Simulation summary

NaSnF2Br (P21/m, monoclinic), (010) face, slab thickness = 4.0 Å
functional: HSE12s
remark: doubtful: it includes the strain energy of another functional's geometry
γ_surf: 0.10 J/m^2